DFT results

DFT (r2SCAN) predicts that an In atom (bonded to 5 O at 2.05 to 2.20 Å) in amorphous InGaZnO4 (defect-free, quenched sample 5) (remark: such values missed their lab check, which had only other elements; a learned potential made the glass) has a ¹¹⁵In NQCC (C_Q) of -102 MHz and a quadrupolar asymmetry of 0.70.